clean Cu(111) surface, Si atom (bonded to 2 H and 2 N, and to 2 Cu of the surface) of intact adsorbed SiH2(NHtBu)2, 0.67 nm⁻² coverage by r²SCAN ΔSCF on r²SCAN+rVV10 geometries (remark: not checked against measurements) → core-level Si 2p3/2 binding-energy shift (relative to Si bonded to 2 H and 2 N in gaseous SiH2(NHtBu)2, after adding the adsorbate-free surface's work function) -0.54 eV, initial-state part of the Si 2p3/2 shift (relative to Si bonded to 2 H and 2 N in gaseous SiH2(NHtBu)2, after adding the adsorbate-free surface's work function) 2.33 eV, final-state (screening) part of the Si 2p3/2 shift (relative to Si bonded to 2 H and 2 N in gaseous SiH2(NHtBu)2, after adding the adsorbate-free surface's work function) -2.87 eV
hydroxylated α-Al2O3(0001), with 15.3 bridging OH per nm², Si atom (in a molecule with no bond to the surface; bonded to 4 O) of intact adsorbed Si(OEt)4, coverage 0.73 per nm² by r²SCAN ΔSCF on r²SCAN+rVV10 geometries (remark: not checked against measurements) → core-level Si 2p3/2 binding-energy shift (relative to Si bonded to 4 O in gaseous Si(OEt)4) -0.45 eV, initial-state part of the Si 2p3/2 shift (relative to Si bonded to 4 O in gaseous Si(OEt)4) 0.27 eV, final-state (screening) part of the Si 2p3/2 shift (relative to Si bonded to 4 O in gaseous Si(OEt)4) -0.72 eV
TiN(111), with a full layer of NH in the places of the next N, Si atom (in SiH2; bonded to 2 H, and to 2 N of the surface) of reacted SiH2I2 (split into SiH2 (on N) and 2 × I (with no bond to the surface)), coverage 1.08 per nm² by PBEsol ΔSCF on r²SCAN+rVV10 geometries (remark: not checked against measurements; an idealized termination; other products may be lower) → vacuum-referenced Si 2p3/2 binding-energy shift (work function of the adsorbate-free surface added) vs. gas-phase SiH₂I₂ (Si bonded to 2 H and 2 I) -4.64 eV